First-principles data

1. NiSi [#62], MnP structure with b < a < c, under uniaxial tensile stress in the [001] direction: DFT-r2SCAN strain energy (at 14% tensile strain) 82.0 meV/atom, strain energy (at 15% tensile strain) 92.3 meV/atom, strain energy (at 15.3% tensile strain) 95.3 meV/atom, strain energy (at 15.6% tensile strain) 98.3 meV/atom, strain energy (at 16.2% tensile strain) 104.3 meV/atom, strain energy (at 17.5% tensile strain) 106.5 meV/atom
2. SiO2 [#152], low-quartz structure, tension ∥ [0001], all other σ_ij = 0: DFT-r2SCAN strain energy (at 1% tensile strain) 0.4 meV/atom, strain energy (at 2.5% tensile strain) 2.5 meV/atom, strain energy (at 5% tensile strain) 9.8 meV/atom, strain energy (at 7.5% tensile strain) 21.8 meV/atom, strain energy (at 10% tensile strain) 38.2 meV/atom, strain energy (at 12.5% tensile strain) 59.7 meV/atom
3. NiAl [Pm-3m], in tension along [211], other stresses relaxed: DFT-r2SCAN strain energy (at 21.9% tensile strain) 177.2 meV/atom, strain energy (at 22.5% tensile strain) 183.1 meV/atom, strain energy (at 23.8% tensile strain) 196.1 meV/atom, strain energy (at 25% tensile strain) 208.4 meV/atom
4. Si [#227], fully relaxed (111)[1-10] shear deformation: DFT-r2SCAN strain energy (at 21% shear strain) 149.0 meV/atom, strain energy (at 24.5% shear strain) 193.8 meV/atom, strain energy (at 28% shear strain) 240.5 meV/atom, strain energy (at 31.5% shear strain) 287.6 meV/atom, strain energy (at 35% shear strain) 332.9 meV/atom
5. GaAs [F-43m], ordered alloy with Sb on 1 of 4 As sites, neutral Ga4As3Sb cell of symmetry P-43m, in shear on (111) along [11-2], other stresses relaxed: DFT-r2SCAN strain energy (at 42% shear strain) 270.9 meV/atom
6. AlN [#186], ordered alloy with Be on 1 of 8 Al sites, wurtzite-type, uncharged Al7BeN8 cell in space group P3m1, under pure shear stress along [-12-10] on (10-10), remaining stresses relaxed: DFT-r2SCAN strain energy (at 21% shear strain) 130.0 meV/atom, strain energy (at 23.2% shear strain) 154.3 meV/atom, strain energy (at 24.5% shear strain) 168.6 meV/atom, strain energy (at 26.2% shear strain) 187.7 meV/atom, strain energy (at 28% shear strain) 206.1 meV/atom
7. Ge [#227], ordered alloy with Mg on 1 of 16 Ge sites, electrically neutral F-43m cell of Ge15Mg, shear loading along [11-2] on (111), fully relaxed apart from the imposed shear: DFT-r2SCAN strain energy (at 21% shear strain) 77.8 meV/atom, strain energy (at 24.5% shear strain) 102.1 meV/atom, strain energy (at 25.8% shear strain) 111.4 meV/atom, strain energy (at 28% shear strain) 126.8 meV/atom, strain energy (at 31.5% shear strain) 151.1 meV/atom
8. MoSi2 [#139], C11b-type, [110] tensile loading, transverse and shear stresses relaxed: DFT-r2SCAN (remark: past the first instability in r2SCAN) strain energy (at 12.5% tensile strain) 213.2 meV/atom, strain energy (at 15% tensile strain) 287.1 meV/atom, strain energy (at 17.5% tensile strain) 365.5 meV/atom, strain energy (at 20% tensile strain) 446.3 meV/atom, strain energy (at 22.5% tensile strain) 527.8 meV/atom, strain energy (at 25% tensile strain) 608.6 meV/atom
9. TaN [#187], WC structure, strained along the (10-10) normal, in-plane lattice vectors fixed: DFT-r2SCAN strain energy (at 18% tensile strain) 508.9 meV/atom, strain energy (at 21% tensile strain) 639.9 meV/atom, strain energy (at 24% tensile strain) 764.9 meV/atom
10. Ta [#229], fully relaxed (123)[11-1] shear deformation: DFT-r2SCAN strain energy (at 24.5% shear strain) 154.9 meV/atom, strain energy (at 24.9% shear strain) 159.7 meV/atom, strain energy (at 25.4% shear strain) 164.4 meV/atom, strain energy (at 26.2% shear strain) 173.1 meV/atom
11. WSi2 [I4/mmm], C11b structure, in uniaxial strain normal to (001), lateral lattice held: DFT-r2SCAN strain energy (at 1.2% tensile strain) 3.4 meV/atom, strain energy (at 3% tensile strain) 20.1 meV/atom, strain energy (at 6% tensile strain) 73.1 meV/atom, strain energy (at 9% tensile strain) 148.9 meV/atom
12. W [#229], [211] tensile deformation with full transverse and shear relaxation: DFT-r2SCAN strain energy (at 15% tensile strain) 289.0 meV/atom, strain energy (at 16.2% tensile strain) 325.0 meV/atom, strain energy (at 17.5% tensile strain) 361.4 meV/atom, strain energy (at 18.8% tensile strain) 396.7 meV/atom, strain energy (at 20% tensile strain) 429.2 meV/atom